We ran rev-vdW-DF2 on CH3 adsorbed on the Ir(100) surface and found that its d_min(C–Ir), adsorbate C to surface Ir is 2.10 angstrom, its d_min(H–Ir), adsorbate H to surface Ir is 1.84 angstrom and its longest carbon-hydrogen bond length in the adsorbate is 1.20 angstrom.